Simulation summary

Formula  Space group  Theory  Remark  Bulk modulus [GPa]  experimental value
β-cristobalite silica  I-42d, No. 122  WC  -  28  SiO2 (amorphous, fused silica): bulk modulus 37 GPa (298 K, adiabatic)
ZnCd3Hg2S4Se2  P1, No. 1  Stillinger-Weber (force field)  -  63  -
ZrNiZn3  P21/m, No. 11  DFT (PBEsol)  -  126  -
Ti2HfIr2CoAlGa  I212121  PET-OMat-S (machine-learned potential)  doubtful: it relaxed to a cell whose proportions differ from the given one's by over 8%  163  -
MnCo3Ni3  P63/m, No. 176  MEAM (force field)  -  193  -
Ir3Ni  Pmmm, No. 47  DFT (PBEsol)  -  349  -
TaCrGe  P-62m, No. 189  MACE-MPA-0 (machine-learned potential)  -  211  -
Fe5Ir  Cmmm, No. 65  SevenNet-l3i5 (machine-learned potential)  -  152  -